First-principles data

r2SCAN shifted to the HSE06 gap+SOC run on RbLiZnPo2 (space group I-4m2) finished: refractive index at long wavelengths = 2.81, electronic permittivity = 7.91, refractive index at 589 nm = 3.13, birefringence at long wavelengths = 0.020, birefringence at 589 nm = 0.280, onset of direct absorption at 1 per μm = 0.83 eV
r2SCAN+rVV10 shifted to the HSE06 gap run on RbPaCl6 (space group R-3m) finished: refractive index at 589 nm (across c) = 1.81, refractive index at 589 nm (along c) = 1.83
r²SCAN run on NaBi5Nb4O18 (space group Cm) finished: electrons per atom (filled shells, O 2p) = 4.9, band centre from the valence band top (filled shells, O 2p) = -2.34 eV
r2SCAN+rVV10 run on C6H9N3S3 (space group P63/m) finished: electron density of states mass = 4.1 m_e, effective density of conduction states at 300 K = 2.1e+20 per cm³, distance to the next conduction band = 0.00 eV, hole mass = 3.6 m_e, hole density of states mass = 7.5 m_e, effective density of valence states at 300 K = 5.2e+20 per cm³